Simulation summary

| Formula | Symmetry | System | Functional | Result |
|---|---|---|---|---|
| La4PdCoO8 | C2/m | - | PBEsol | DOS near E_F (about ±0.4 eV) 0.324 states/eV per atom; spin polarisation in the vicinity of the Fermi level -55.19 %; maximum spin magnetic moment on a single atom 2.000 μ_B |
| Sc2Mo4Al3C3 | Cmcm | -1.6% biaxial strain in the (001) plane | LDA | DOS near E_F (about ±0.4 eV) 0.546 states/eV per atom |
| Na9Ga4 | Cmcm | - | r²SCAN+D4 | DOS near E_F (about ±0.4 eV) 0.377 states/eV per atom |
| Hf3CN2 | P6322 | +2.4% biaxial strain in the (0001) plane, other dimensions held | PBE | DOS near E_F (about ±0.4 eV) 0.291 states/eV per atom |
| WTa3O8 | Cmmm | - | revPBE | DOS near E_F (about ±0.4 eV) 0.447 states/eV per atom |
| LuCu6Al6 | Immm | - | WC | DOS near E_F (about ±0.4 eV) 0.280 states/eV per atom |
| HfSn3S8 | Cmmm | at 1.5 GPa | SCAN | DOS near E_F (about ±0.4 eV) 0.344 states/eV per atom |
| Pd5Al3 | Pbam | +3% biaxial strain in the (010) plane | r2SCAN | DOS near E_F (about ±0.4 eV) 0.341 states/eV per atom |
| pyrite-type PdSe2 | - | -1.5% biaxial strain in the (010) plane | r²SCAN+rVV10 | DOS near E_F (about ±0.4 eV) 0.537 states/eV per atom; ΔE vs. the undeformed cell -0.290 meV/atom; mean in-plane stress σ_∥ (positive = tensile) 0.814 GPa |
| TiTa2IrCo8 | Cm | +2% biaxial strain in the (001) plane | RPBE | DOS near E_F (about ±0.4 eV) 1.218 states/eV per atom |
| In6Al2N7As | Cm | +2.25% shear strain between [001] and [010] | PBE | DOS near E_F (about ±0.4 eV) 0.059 states/eV per atom; ΔE vs. the undeformed cell 1.099 meV/atom; shearing stress 0.981 GPa |
| Pt2Pd2GeSi | Cm | +2.4% uniaxial strain along [010] | PBE | DOS near E_F (about ±0.4 eV) 0.354 states/eV per atom |
| Nb3Al3C5 | P6_3/mmc | - | PBEsol | DOS near E_F (about ±0.4 eV) 0.300 states/eV per atom |
| ordered ReSe1.25Te0.75 | P3m1 | - | LDA | DOS near E_F (about ±0.4 eV) 0.792 states/eV per atom; maximum spin magnetic moment on a single atom 0.003 μ_B |
| ZrTi2SnTe8 | C2/m | -2.25% uniaxial strain along [010], other dimensions held | PBE+D3(BJ) | DOS near E_F (about ±0.4 eV) 0.517 states/eV per atom; ΔE vs. the undeformed cell 3.085 meV/atom; stress along the uniaxial loading direction (positive for tension) -1.531 GPa |
| Hf4Co7Ge6 | Im-3m | +1.5% biaxial strain in the (110) plane, other dimensions held | PBE | DOS near E_F (about ±0.4 eV) 0.504 states/eV per atom; ΔE vs. the undeformed cell 7.203 meV/atom |